Simulation summary

r2SCAN predicts that a (110) slab of Au4 Ti1 (I4/m) (t_film = 13.6 Å) has a DOS near EF (about ±0.2 eV) of 0.465 states/eV per atom. revPBE predicts that the point defect P_Sn (site 1 of 2) in Sn (P6₃/mmc) (doped with 3.12% phosphorus) has a DOS near EF (about ±0.4 eV) of 0.169 states/eV per atom.